Calculated properties

When Ga2Al5As4Sb3 (space group No. 160) is calculated with r2SCAN, the average volume per atom is 25.5 Å³/atom.
When Co2WSi3 (space group No. 115) is calculated with MACE-MPA-0 (machine-learned potential), the polycrystalline shear modulus in the Voigt-Reuss-Hill approximation is 75.75 GPa, the Young's modulus (Voigt–Reuss–Hill average) is 201.3 GPa, the elastic stiffness coefficient c11 is 295.3 GPa, the elastic stiffness coefficient c12 is 108.9 GPa, the elastic stiffness coefficient c13 is 164.7 GPa and the elastic stiffness coefficient c33 is 313.6 GPa.
When Rb2AgRuF6 (space group No. 225) is calculated with PBEsol, the formation energy from the elements is -1.95 eV per atom.
We ran HSE06 on P2Se (space group P-3m1) and found that its N(E) within ~0.2 eV of EF is 0.043 states/eV per atom.
We ran r²SCAN+rVV10 on WTiTe4 (space group No. 35) and found that its average volume per atom is 27.0 Å³/atom.
When BiInCl6 (space group No. 148) is calculated with vdW-DF-cx (remark: doubtful), the directional harmonic mean hole mass ⟨1/mh*⟩⁻¹ is 1.631 mₑ.
We ran rVV10 on C8H8Br4 (space group P21/c) (at 2 GPa) (remark: doubtful) and found that its effective mass of electrons is 2.04 mₑ.
When HfRuI6 (space group No. 162) is calculated with r²SCAN+rVV10, the effective mass of electrons is 1.03 mₑ.